First-principles data

Within r2SCAN, a (111)-oriented CuS surface [F-43m] is found to have a specific surface energy of 0.59 J m-2.

Within phonons alone in r²SCAN, at 300 K, ErMgHg2 [Fm-3m] is found to have an electron λ_mfp (300 K, r2SCAN) of 14.3 nm.

Within revTPSS, Mo2CuAl5 [P-4m2] is found to have a mean atomic volume of 14.3 Å3/atom.

TlScSe2 [R-3m] was studied in r2SCAN, where its formation energy per atom equals -1.46 eV/atom.

Within Boltzmann equation in PET-MAD, on a structure that the potential relaxed and DFT didn't, Ru3PtSb10Te2 [P1] (temperature: 300, grain: 50) is found to have an orientationally averaged lattice thermal conductivity κ_lat with grain-boundary scattering (d = 50 nm, T = 300 K, ML potential, BTE) of 2.59 W/m·K.

Within r2SCAN, a (102)-oriented BaHfTe3 surface [Pnma] is found to have a specific surface energy of 0.35 J m-2.

Within r2SCAN, AlTi4Si2N8 [R-3m] is found to have a plasma frequency anisotropy ω_p,mid/ω_p,max along the principal axes of 1, a solar absorptance of a flat surface of 57 %, a visible light transmission (VLT) at 200 nm film thickness of 0.00 %, a negative of the ratio of the real to the imaginary part of the permittivity at 555 nm of 0.00, a reflectivity at 555 nm of 32 % and an absolute reflectance anisotropy between polarizations at 555 nm of 20 points.

Within r²SCAN+rVV10, Hg2PtSnSe4 [I-4] is found to have a mean atomic volume of 27.9 Å3/atom.

Y4ZrRh2N [C2/c] (spin-orbit: if heavy) was studied in r2SCAN, where its minimum over directions of the phonon-limited resistivity ρ at 300 K (r2SCAN, with SOC correction if any) equals 107.83 μΩ-cm, its ρ_max/ρ_min over directions (r2SCAN, SOC-corrected where applicable) equals 1.70, its phonon contribution to the resistivity at 77 K from Ziman's formula with the r2SCAN functional and any spin-orbit coupling (SOC) correction equals 24.11 μΩ-cm, its r2SCAN phonon-limited temperature coefficient of resistivity α at 300 K with any correction for spin-orbit coupling equals 0.358 % per K, its r2SCAN Drude scattering time τ of electrons at 300 K, including any SOC correction equals 10.0 fs and its ħω_p (r2SCAN, incl. any SOC correction) equals 1.90 eV.

Ta4CoSi [Cmme] was studied in r2SCAN, where its compression modulus equals 230 GPa.

Within r2SCAN, the (332) surface of HfTaNi [P4/mbm] (no spin) is found to have a specific surface energy of 2.39 J m-2.

a (211)-oriented K2Sn2Se3 surface [I2_13] was studied in r2SCAN, where its specific surface energy equals 0.23 J m-2.

Within r²SCAN+DMFT at 600 K with no U on the anions, Nb2V4O9 [P-1] is found to have a DMFT absorption onset (α = 5 μm⁻¹) in the insulating state of 1.3 eV, a DMFT-calculated solar absorptivity of the insulator at a film thickness of 200 nm of 76 %, an α(633 nm) from DMFT of 12.4 per μm and a 633 nm optical reflectivity within DMFT of 22 %.

Ag2SiP2 [I-42d] was studied in r2SCAN, where its modulus of elasticity in shear equals 41 GPa and its Young's modulus E equals 108 GPa.

Within r2SCAN, MgIrB [P6222] is found to have a total magnetic moment per atom of 0.00 μ_B/atom.

YMg3N3 [P63/mmc] was studied in r2SCAN, where its mean atomic volume equals 13.1 Å3/atom.

a (0001)-oriented NaLiYScSeS3 surface [R3m] was studied in r2SCAN (remark: may be polar), where its specific surface energy equals 1.16 J m-2.

Within HSE06, Ba(O2)3 [C2/c] is found to have a theoretical direct gap E_g^dir of 1.29 eV.

Within r²SCAN+rVV10, ZnIrSbSeS [Pca21] is found to have a compression modulus of 116 GPa.

a (113)-oriented ZnMnS2 surface [P-4m2] was studied in r2SCAN, where its specific surface energy equals 0.77 J m-2.

Within HSE06, Tl2SrSb4Si4O20 [P-31m] is found to have a theoretical VBM–CBM gap of 4.03 eV.

Cr3Al2Ge4 [C2] was studied in r2SCAN, where its formation energy per atom equals 0.03 eV/atom.

Within r²SCAN+U, Zn3MoO4 [P4_2/mmc] is found to have a theoretical VBM–CBM gap of 1.19 eV.

Within r²SCAN+D4, from the Fermi surface, Pt3Te2 [R-3m] is found to have an average plasma frequency ω_p of 5.42 eV.

Within r2SCAN, a (111)-oriented Rh3Ga3Ge4 surface [Im-3m] is found to have a specific surface energy of 1.12 J m-2.

MgZr4N6 [C2/c] was studied in r2SCAN, where its theoretical VBM–CBM gap equals 1.40 eV.

Within HSE06, AgZnBeAlSe4 [I-4] is found to have a theoretical direct gap E_g^dir of 2.62 eV, a theoretical band gap including spin-orbit coupling of 2.51 eV, a mass density of 4.93 g/cm3 and an energy above the convex hull of competing phases of 26 meV atom⁻¹.

Ru2ZrGe [Fm-3m] (temperature: 300) was studied in r2SCAN, where its r2SCAN BTE lattice thermal conductivity along c at 300 K equals 18.56 W/m·K.

a (100)-oriented Sc3TcC4 surface [Immm] was studied in r2SCAN, where its electron work function equals 3.33 eV.

Within r2SCAN, a (221)-oriented MgInGa2 surface [P4/mmm] is found to have a specific surface energy of 0.51 J m-2.

HfMo2O8 [R-3m] was studied in r²SCAN+rVV10, where its mean atomic volume equals 19.6 Å3/atom.

Within r2SCAN, RaGeO3 [P2_12_12_1] is found to have a total magnetic moment per atom of 0.00 μ_B/atom.